With HSE, we obtain for a S substitutional on O (S_O) in baddeleyite-type hafnium(IV) oxide (charge +3, spin 1/2, on the O site with 3 Hf at a mean 2.08 Å, about C1 symmetry, nucleus: O with 1 S at 1.98 Å and 3 Hf at 2.12 to 2.20 Å, 1.98 Å from the atom with the most spin) (remark: this charge is never the stable one) an atomic p spin population ρp (PAW sphere) of 0.117 electrons.
Calculations on a B substitutional on Si next to a Ge substitutional on Si (B_Si–Ge_Si) in α-quartz silicon(IV) oxide (charge +1, spin 1, about C1 symmetry, nucleus: O with 1 B at 1.46 Å and 1 Si at 1.69 Å, with the most spin) with HSE (remark: HSE06, which gave the structure, may spread the hole too far) yield an atomic p spin population ρp (PAW sphere) of 0.479 electrons.
Calculations on a native O interstitial next to a native O interstitial (O_i–O_i) in α-aluminum(III) oxide (space group R-3c) (charge +2, spin 1, about C1 symmetry, nucleus: O with 4 Al at 1.84 to 2.03 Å, 5.64 Å from the atom with the most spin) with HSE yield an atomic p spin population ρp (PAW sphere) of 0.058 electrons.
Calculations on interstitial C (C_i) in β-trisilicon tetranitride (space group P63/m) (charge -1, spin 1/2, about Cs symmetry, nucleus: N with 1 C at 1.47 Å and 1 Si at 1.90 Å, part of the defect and with the most spin) with HSE yield an atomic p spin population ρp (PAW sphere) of 0.529 electrons.
With HSE, we obtain for Fe on In's site in bixbyite In2O3 (space group Ia-3) (charge +1, spin 2, on the In site with 6 O at a mean 2.19 Å, about C2 symmetry, nucleus: O with 3 In at 2.14 to 2.22 Å and 1 Fe at 2.15 Å, 2.15 Å from the atom with the most spin, mean of 2 alike) an atomic p spin population ρp (PAW sphere) of 0.106 electrons.
With HSE, we obtain for an Al substitutional on Zr (Al_Zr) in ordered Hf0.5Zr0.5O2 (space group Pc) (polar orthorhombic phase, Hf and Zr in alternate (001) planes, charge +1, spin 1, about C1 symmetry, nucleus: O with 1 Al at 2.03 Å and 2 Hf at 2.17 to 2.32 Å, with the most spin, mean of 2 alike) (remark: a lower, rearranged state exists) an atomic p spin population ρp (PAW sphere) of 0.665 electrons.